DFT results

Compound & Symmetry & Case & Method & Remark & Result \\
\hline
LaNiBi & F$\bar{4}$3m & (110) facet, film thickness 9.4 Å & HSE & doubtful: it includes the strain energy of another functional's geometry & E$_{surf}$ 0.9 J/m² \\
Zr$_5$Ru$_4$Ni & P4/mmm & (110) facet, film thickness 9.1 Å & HSE & doubtful: it includes the strain energy of another functional's geometry & E$_{surf}$ 2.1 J/m² \\
rhombohedral neodymium oxyfluoride & - & - & HSEsol & - & highest spin magnetic moment among all atomic sites 2.887 μB \\
CaPd$_3$S$_4$ & Pm$\bar{3}$n & $\mathrm{V_{Ca}}^{×}$ defect, supercell of 32 atoms & r²SCAN & - & average outward movement of the atoms coordinating the defect site 0.010 Å; largest displacement magnitude among host-lattice atoms 0.076 Å \\
BaScAuSe$_3$ & P2$_1$/m & (010) facet, film thickness 8.1 Å & GGA-PBEsol & - & electron affinity 3.5 eV \\
CsYTe2 & Cmcm & - & MACE-MPA-0 (machine-learned potential) & - & volume 40 Å³/atom \\
La$_5$Y$_3$Sb$_8$ & R$\bar{3}$m & $\mathrm{Sc_{Y}}$ defect, substitution level 1/6 & MACE-MPA-0+D3(BJ) (machine-learned potential) & - & substitutional energy 0.7 eV \\
CrS2 & R3m & sheet, 1 layer & LAK & - & ionization potential 6.1 eV \\
HfTa$_5$C$_6$ & C2/m & $\mathrm{Ti_{Ta}}$ defect (site 3 of 3), substitution level 1/15 & SevenNet-l3i5 (machine-learned potential) & - & substitutional energy -0.9 eV \\
MnFe$_3$Te$_4$ & P$\bar{4}$3m & - & WC & not the ground state & net spin moment 1.0 μB per atom \\
NaAgTeI$_6$ & R3 & - & TASK & doubtful & conduction-band effective mass 2.53 mₑ \\
ZnCd$_3$Ge$_4$N$_8$ & P1 & - & GGA-PBEsol & doubtful & hole effective mass (harmonic mean over directions) 0.408 mₑ \\
Ca4N2ClI & R-3m & (11-20) surface, 7.4 Å film & DFT-LDA & - & ionization potential 3.1 eV \\
intermetallic PrCu₉Cd₂ & P4/mbm & - & r²SCAN & - & electronic DOS in a window of about ±0.4 eV centered on the Fermi energy 0.559 states/eV per atom; electron spin polarization in an energy window around E$_F$ 32.79 %; highest spin magnetic moment among all atomic sites 2.011 μB \\
Y3AgAl3Ge2 & P-62m & (10-10) surface, 18.1 Å film & r²SCAN & - & workfunction 2.8 eV \\
Sn3Cu2Ag & R-3c & - & HSE & - & volume 20 Å³/atom \\
TiCu$_3$Al$_2$ & P6$_3$/mmc & - & PET-OMAD-S (machine-learned potential) & - & c$_{44}$ 39.66 GPa; VRH Poisson's ratio 0.322; longitudinal sound velocity v$_l$ (polycrystalline) 5.621 km/s; polycrystalline transverse sound velocity 2.879 km/s; elastic Debye temperature θ$_D$ 404.9 K \\
L12 Ni3Ge & Pm-3m & Mo substituting for Ge, 1 in 8 & r²SCAN & - & substitutional energy 1.2 eV \\
TaSSe & R3m & 2D sheet, 1L & rev-vdW-DF2 & doubtful & workfunction 5.9 eV \\
La$_2$Al$_2$SiGeO$_{10}$ & C2 & - & r²SCAN & doubtful: the cell and its end members may not have kept one structure & mixing energy relative to LaAlGeO$_5$ and LaAlSiO$_5$ in the C2/c structure 3.044 meV atom⁻¹ \\
HfPdCu & P4/nmm & $\mathrm{V_{Cu}}^{×}$ defect, 24-site supercell, all Δμ = 0 relative to the elemental phases & PET-OMAD-S (machine-learned potential) & - & formation energy E$_f$ 1.4 eV \\
HfCo4Ag & F-43m & Ni substituting for Co, 1 in 16 & HSE & - & electronic DOS in a window of about ±0.4 eV centered on the Fermi energy 0.363 states/eV per atom; electron spin polarization in an energy window around E$_F$ 0.43 %; net spin magnetic moment per cell 26.86 μB; highest spin magnetic moment among all atomic sites 2.087 μB \\
C15 UIr$_2$ & - & $\mathrm{Y_{U}}$ defect, substitution level 1/8 & SevenNet-0 (machine-learned potential) & - & substitutional energy -0.7 eV \\
Y$_2$VIr$_3$ & R$\bar{3}$m & - & mBEEF & - & electronic DOS in a window of about ±0.4 eV centered on the Fermi energy 0.566 states/eV per atom \\